First-principles data

compound  system  functional  remark  added thermal resistivity at 300 K [m K/kW]
β-silicon nitride  Si-site Zn (ZnSi), neutral, 2 unpaired electrons, 1e20 defects/cm³, averaged over directions  PBEsol (partly with r²SCAN force constants) + T-matrix and Boltzmann transport  the same calculation in r2SCAN missed its lab check; leaves out scattering by the defect's spin or reorientation; may not be converged in the phonon mesh; this method makes the pure crystal's conductivity far too high; the force constants are rough; sensitive to a small gap between the defect's levels  13